| crystal | case | theory | remark | computed largest energy gap near the Fermi level [eV] |
|---|---|---|---|---|
| wolframite InNbO4 | Zn_Nb center, 1-in-4 replacement | DD-RSH-CAM | doubtful | 1.676 |